Simulation summary

V_Si near the SiO2/4H-SiC(11-20) interface, 0.7 Å deep in the 4H-SiC at interface 1, bonded to 3 C atoms and 1 O atoms
functional: HISS
remark: one site in one model; a metastable level in HSE06; the defect moves or rebonds away from this site; includes a wider rearrangement of the stack; the same calculation in HSE06 missed its lab check
(+1/0) charge transition level above the VBM of 4H-SiC: 3.57 eV